formula & system & functional & remark & O 1s BE shift (initial state only) vs. mean O BE of the defect-free film [eV] & initial-state O 1s core-level binding energy shift relative to the same atom in the defect-free structure [eV] \\
\hline
amorphous InGaZnO4 & O atom (bonded to 2 In and 1 Ga; 3.69 Å from the defect) at interstitial H (charge +1; as a hydroxyl; nearest metals Ga at 2.3 Å, Ga at 2.4 Å, Zn at 2.6 Å, Zn at 2.6 Å and Ga at 2.9 Å) & r2SCAN & not checked against measurements; a learned potential made the glass; without the cell's charged background, about 0.2 eV higher per unit of positive charge; with the core hole its sign may differ & -0.09 & 0.06 \\